Simulation summary

- Pt2CuGa (I4/mmm, no. 139): PET-MAD-S 1.6 (machine-learned potential) polycrystalline shear modulus in the Voigt-Reuss-Hill approximation 67.93 GPa, VRH Young's modulus 181.9 GPa, c11 269.1 GPa, c12 174.0 GPa, c13 147.2 GPa, c33 230.8 GPa
- TiCoNiZn (F-43m, no. 216): SevenNet-l3i5 (machine-learned potential) polycrystalline shear modulus in the Voigt-Reuss-Hill approximation 22.60 GPa, VRH Young's modulus 64.94 GPa, c11 181.4 GPa, c12 165.4 GPa, c44 43.81 GPa, Hill-averaged Poisson ratio 0.437
- MnIrCoSi (Imm2, no. 44): MACE-MPA-0 (machine-learned potential) polycrystalline shear modulus in the Voigt-Reuss-Hill approximation 68.95 GPa, VRH Young's modulus 187.8 GPa, Hill-averaged Poisson ratio 0.362, vL (polycrystal) 5.362 km/s, vt (polycrystal) 2.492 km/s, Debye temperature ΘD from the average sound velocity 360.1 K
- Ir3PtCu4 (C2/m): PET-OMAD-S (machine-learned potential) polycrystalline shear modulus in the Voigt-Reuss-Hill approximation 91.05 GPa, VRH Young's modulus 242.1 GPa, Hill-averaged Poisson ratio 0.329
- InSb5Se4Te5 (Cm, no. 8): MACE-MPA-0+D3(BJ) (machine-learned potential) polycrystalline shear modulus in the Voigt-Reuss-Hill approximation 14.86 GPa, VRH Young's modulus 38.57 GPa, Hill-averaged Poisson ratio 0.297
- PtCu6 (I4/mmm, no. 139): MEAM (force field) (remark: doubtful: it relaxed to a cell whose proportions differ from the given one's by over 8%) polycrystalline shear modulus in the Voigt-Reuss-Hill approximation 51.83 GPa, VRH Young's modulus 139.9 GPa, c11 240.9 GPa, c12 113.1 GPa, c13 132.7 GPa, c33 169.8 GPa
- In5SnAs3Te (P1, no. 1): PET-OMat-S (machine-learned potential) polycrystalline shear modulus in the Voigt-Reuss-Hill approximation 19.63 GPa, VRH Young's modulus 50.56 GPa, maximum zone-centre phonon frequency ω_max of the modelled cell 203.3 cm^-1, Hill-averaged Poisson ratio 0.288, vL (polycrystal) 3.525 km/s, vt (polycrystal) 1.925 km/s
- Sr2Mg2GaSn (P21/m): PET-OMAD-S (machine-learned potential) polycrystalline shear modulus in the Voigt-Reuss-Hill approximation 20.05 GPa, VRH Young's modulus 49.93 GPa, maximum zone-centre phonon frequency ω_max of the modelled cell 227.0 cm^-1, Hill-averaged Poisson ratio 0.245, vL (polycrystal) 3.836 km/s, vt (polycrystal) 2.229 km/s
- SrCaNH (Imma, no. 74): r²SCAN polycrystalline shear modulus in the Voigt-Reuss-Hill approximation 38.63 GPa, VRH Young's modulus 92.90 GPa, ΔH_mix relative to Sr2NH (Fd-3m) and Ca2NH (Fd-3m) 21.05 meV per atom, Hill-averaged Poisson ratio 0.202, vL (polycrystal) 5.604 km/s, vt (polycrystal) 3.423 km/s
- CoPt2Cu (P4/mmm): PET-OMat-S (machine-learned potential) polycrystalline shear modulus in the Voigt-Reuss-Hill approximation 78.78 GPa, VRH Young's modulus 207.2 GPa, c11 329.5 GPa, c12 92.92 GPa, c13 149.7 GPa, c33 238.2 GPa
- Sc6ZnTe2 (P-62m): PET-OMat-S (machine-learned potential) polycrystalline shear modulus in the Voigt-Reuss-Hill approximation 35.56 GPa, VRH Young's modulus 91.13 GPa, c11 114.6 GPa, c12 54.06 GPa, c13 51.43 GPa, c33 88.32 GPa
- TaWNb2Co6Al6 (I4mm, no. 107): PET-OMat-S (machine-learned potential) polycrystalline shear modulus in the Voigt-Reuss-Hill approximation 62.13 GPa, VRH Young's modulus 164.4 GPa, maximum zone-centre phonon frequency ω_max of the modelled cell 373.2 cm^-1, ΔH_mix relative to TaNbCo3Al3 (P4mm) and WNbCo3Al3 (P4mm) 1.434 meV per atom, Hill-averaged Poisson ratio 0.323, vL (polycrystal) 5.478 km/s
- TaTiNb4Ge4 (P4/m, no. 83): PET-OMAD-S (machine-learned potential) polycrystalline shear modulus in the Voigt-Reuss-Hill approximation 89.19 GPa, VRH Young's modulus 227.2 GPa, maximum zone-centre phonon frequency ω_max of the modelled cell 299.0 cm^-1, ΔH_mix relative to TiNb2Ge2 (P4/mbm) and TaNb2Ge2 (P4/mbm) -3.185 meV per atom, Hill-averaged Poisson ratio 0.274, vL (polycrystal) 5.598 km/s
- MgFe3O5 (Cmcm, no. 63): PET-OMat-S (machine-learned potential) (remark: not the ground state) polycrystalline shear modulus in the Voigt-Reuss-Hill approximation 55.26 GPa, VRH Young's modulus 148.2 GPa, maximum zone-centre phonon frequency ω_max of the modelled cell 620.3 cm^-1, Hill-averaged Poisson ratio 0.341, vL (polycrystal) 6.863 km/s, vt (polycrystal) 3.376 km/s
- LiLuS2 (R-3m, no. 166): PET-MAD-S 1.6 (machine-learned potential) polycrystalline shear modulus in the Voigt-Reuss-Hill approximation 35.94 GPa, VRH Young's modulus 88.27 GPa, Hill-averaged Poisson ratio 0.228, vL (polycrystal) 4.394 km/s, vt (polycrystal) 2.608 km/s, Debye temperature ΘD from the average sound velocity 320.4 K
- LaYPdCu (F-43m, no. 216): PET-OMat-S (machine-learned potential) polycrystalline shear modulus in the Voigt-Reuss-Hill approximation 20.84 GPa, VRH Young's modulus 56.86 GPa, c11 100.2 GPa, c12 54.45 GPa, c44 19.59 GPa, Hill-averaged Poisson ratio 0.364
- Cr8Co (I4/mmm, no. 139): MEAM (force field) polycrystalline shear modulus in the Voigt-Reuss-Hill approximation 103.8 GPa, VRH Young's modulus 263.0 GPa, c11 294.6 GPa, c12 128.9 GPa, c13 124.7 GPa, c33 346.1 GPa
- Ti6Nb3FeCo2 (Cmmm): PET-OMat-S (machine-learned potential) polycrystalline shear modulus in the Voigt-Reuss-Hill approximation 44.49 GPa, VRH Young's modulus 121.3 GPa, maximum zone-centre phonon frequency ω_max of the modelled cell 269.3 cm^-1, ΔH_mix relative to Ti2NbCo (P4/mmm) and Ti2NbFe (P4/mmm) 3.888 meV per atom, Hill-averaged Poisson ratio 0.363, vL (polycrystal) 5.573 km/s
- Mg3Ag2Ga9 (Immm): PET-OMAD-S (machine-learned potential) polycrystalline shear modulus in the Voigt-Reuss-Hill approximation 12.28 GPa, VRH Young's modulus 34.54 GPa, Hill-averaged Poisson ratio 0.407
- Co5Ag3 (P3m1, no. 156): PET-OMat-S (machine-learned potential) polycrystalline shear modulus in the Voigt-Reuss-Hill approximation 46.00 GPa, VRH Young's modulus 124.1 GPa, c11 229.9 GPa, c12 127.3 GPa, c13 78.91 GPa, c33 214.7 GPa
- YScGe2 (Pmc21, no. 26): PET-OMAD-S (machine-learned potential) polycrystalline shear modulus in the Voigt-Reuss-Hill approximation 54.18 GPa, VRH Young's modulus 134.6 GPa, Hill-averaged Poisson ratio 0.242, vL (polycrystal) 5.291 km/s, vt (polycrystal) 3.086 km/s, Debye temperature ΘD from the average sound velocity 373.1 K
- MoWGe2Si2 (Amm2, no. 38): PET-OMAD-S (machine-learned potential) polycrystalline shear modulus in the Voigt-Reuss-Hill approximation 148.3 GPa, VRH Young's modulus 354.6 GPa, maximum zone-centre phonon frequency ω_max of the modelled cell 369.8 cm^-1, ΔH_mix relative to WGeSi (Fmm2) and MoGeSi (Fmm2) -2.499 meV per atom, Hill-averaged Poisson ratio 0.195, vL (polycrystal) 6.437 km/s
- Rb2TlTb3S6 (C2/m, no. 12): MACE-MPA-0+D3(BJ) (machine-learned potential) polycrystalline shear modulus in the Voigt-Reuss-Hill approximation 26.67 GPa, VRH Young's modulus 66.38 GPa, maximum zone-centre phonon frequency ω_max of the modelled cell 269.9 cm^-1, Hill-averaged Poisson ratio 0.244, vL (polycrystal) 3.802 km/s, vt (polycrystal) 2.212 km/s
- Cd4Hg2SeSTe4 (C222, no. 21): GGA-PBEsol polycrystalline shear modulus in the Voigt-Reuss-Hill approximation 14.19 GPa, VRH Young's modulus 38.59 GPa, maximum zone-centre phonon frequency ω_max of the modelled cell 242.7 cm^-1, ΔH_mix relative to Cd2HgSTe2 (I-4m2) and Cd2HgSeTe2 (I-4m2) -0.269 meV per atom, Hill-averaged Poisson ratio 0.360, vL (polycrystal) 3.170 km/s
- Sr3LaPd4As4 (C2/m, no. 12): SevenNet-0 (machine-learned potential) polycrystalline shear modulus in the Voigt-Reuss-Hill approximation 22.63 GPa, VRH Young's modulus 61.08 GPa, maximum zone-centre phonon frequency ω_max of the modelled cell 167.1 cm^-1, ΔH_mix relative to LaPdAs (P63/mmc) and SrPdAs (P63/mmc) -0.801 meV per atom, Hill-averaged Poisson ratio 0.349, vL (polycrystal) 3.855 km/s
- ordered Hf0.75Ti0.25S2 (R-3m, no. 166): PET-OMat-S+D3(BJ) (machine-learned potential) polycrystalline shear modulus in the Voigt-Reuss-Hill approximation 21.26 GPa, VRH Young's modulus 54.24 GPa, c11 139.1 GPa, c12 34.56 GPa, c13 11.80 GPa, c33 40.01 GPa
- NbW2Mo4 (I4mm, no. 107): PET-OMAD-S (machine-learned potential) polycrystalline shear modulus in the Voigt-Reuss-Hill approximation 94.30 GPa, VRH Young's modulus 251.6 GPa, c11 409.9 GPa, c12 174.6 GPa, c13 174.4 GPa, c33 404.1 GPa
- Ru4Co4NiRh3 (Fmm2, no. 42): MACE-MPA-0 (machine-learned potential) polycrystalline shear modulus in the Voigt-Reuss-Hill approximation 126.9 GPa, VRH Young's modulus 326.0 GPa, maximum zone-centre phonon frequency ω_max of the modelled cell 223.5 cm^-1, ΔH_mix relative to RuCoNi (Pmm2) and RuCoRh (Pmm2) 3.669 meV per atom, Hill-averaged Poisson ratio 0.284, vL (polycrystal) 6.257 km/s
- Li2TiF6 (P-31m): SevenNet-0 (machine-learned potential) polycrystalline shear modulus in the Voigt-Reuss-Hill approximation 31.42 GPa, VRH Young's modulus 79.36 GPa, c11 92.69 GPa, c12 31.54 GPa, c13 36.14 GPa, c33 111.6 GPa
- Sc2CF2 MXene (P-3m1): r²SCAN polycrystalline shear modulus in the Voigt-Reuss-Hill approximation 55.89 GPa, VRH Young's modulus 132.3 GPa, c11 271.2 GPa, c12 71.75 GPa, c13 45.83 GPa, c33 39.04 GPa
- BaSr3Po4 (Pm-3m): PET-MAD-S 1.6 (machine-learned potential) polycrystalline shear modulus in the Voigt-Reuss-Hill approximation 18.60 GPa, VRH Young's modulus 46.90 GPa, maximum zone-centre phonon frequency ω_max of the modelled cell 115.5 cm^-1, ΔH_mix relative to BaPo (Fm-3m) and SrPo (Fm-3m) 20.02 meV per atom, Hill-averaged Poisson ratio 0.261, vL (polycrystal) 3.040 km/s
- CuAgB2S4 (I-4): MACE-MPA-0 (machine-learned potential) polycrystalline shear modulus in the Voigt-Reuss-Hill approximation 32.88 GPa, VRH Young's modulus 88.81 GPa, maximum zone-centre phonon frequency ω_max of the modelled cell 570.6 cm^-1, ΔH_mix relative to CuBS2 (I-42d) and AgBS2 (I-42d) 23.23 meV per atom, Hill-averaged Poisson ratio 0.350, vL (polycrystal) 5.726 km/s